First-principles data

## Y$_{4}$AgZn intermetallic (space group P4/mmm), neutral antisite yttrium on the zinc sublattice (YZn), calculated in a cell of 24 atoms
HSE06 results
density of states within about 0.4 eV of the Fermi level: 0.965 states/eV per atom